First-principles data

3C-SiC, vanadium dopant on a silicon site, q = +1, defect density 1×10²⁰ cm⁻³, without phonon-carrier scattering by PBEsol (partly with r2SCAN force constants) + T-matrix and Boltzmann transport (remark: the same calculation in r2SCAN missed its lab check on dopants that give free carriers; the defect's scattering is probably a little low; from a small supercell, whose images affect the defect strongly) => average defect scattering rate of 2 THz phonons from the force-constant difference alone 0.14 ns⁻¹, average defect scattering rate of 3 THz phonons from the force-constant difference alone 0.74 ns⁻¹, average defect scattering rate of 4 THz phonons from the force-constant difference alone 2.4 ns⁻¹, average defect scattering rate of 6 THz phonons from the force-constant difference alone 11 ns⁻¹, average defect scattering rate of 8 THz phonons from the force-constant difference alone 38 ns⁻¹, average defect scattering rate of 12 THz phonons from the force-constant difference alone 37 ns⁻¹
wurtzite AlN, cadmium dopant on an aluminum site, q = -1, defect density 1×10²⁰ cm⁻³, without phonon-carrier scattering by HSE06 (partly with r2SCAN force constants) + T-matrix and Boltzmann transport (remark: the same calculation in r2SCAN missed its lab check on dopants that give free carriers; the defect's scattering is probably a little low; from a small supercell, whose images affect the defect strongly) => average defect scattering rate of 2 THz phonons from the force-constant difference alone 0.19 ns⁻¹, average defect scattering rate of 3 THz phonons from the force-constant difference alone 1.1 ns⁻¹, average defect scattering rate of 4 THz phonons from the force-constant difference alone 5.2 ns⁻¹, average defect scattering rate of 6 THz phonons from the force-constant difference alone 140 ns⁻¹, average defect scattering rate of 8 THz phonons from the force-constant difference alone 84 ns⁻¹, average defect scattering rate of 12 THz phonons from the force-constant difference alone 60 ns⁻¹
zinc blende GaAs [No. 216], lanthanum dopant on a gallium site, charge state 0, optimized geometry with off-center La, 1E20 defects/cc by r2SCAN + T-matrix and Boltzmann transport (remark: this method missed its lab check; rough, as an atom is too loosely held to be harmonic) => average defect scattering rate of 0.5 THz phonons from the force-constant difference alone 0.16 ns⁻¹, average defect scattering rate of 1 THz phonons from the force-constant difference alone 10 ns⁻¹, average defect scattering rate of 1.5 THz phonons from the force-constant difference alone 54 ns⁻¹, average defect scattering rate of 2 THz phonons from the force-constant difference alone 100 ns⁻¹, average defect scattering rate of 3 THz phonons from the force-constant difference alone 72 ns⁻¹, average defect scattering rate of 4 THz phonons from the force-constant difference alone 40 ns⁻¹
cubic BAs, interstitial chromium atom, charge q = 0, n$_{def}$ = 1×10²⁰ cm⁻³ by PBEsol (partly with r2SCAN force constants) + T-matrix and Boltzmann transport (remark: the same calculation in r2SCAN missed its lab check; from a small supercell, whose images affect the defect strongly) => average defect scattering rate of 1.5 THz phonons from the force-constant difference alone 0.34 ns⁻¹, average defect scattering rate of 2 THz phonons from the force-constant difference alone 1.3 ns⁻¹, average defect scattering rate of 3 THz phonons from the force-constant difference alone 21 ns⁻¹, average defect scattering rate of 4 THz phonons from the force-constant difference alone 150 ns⁻¹, average defect scattering rate of 6 THz phonons from the force-constant difference alone 110 ns⁻¹, average defect scattering rate of 8 THz phonons from the force-constant difference alone 72 ns⁻¹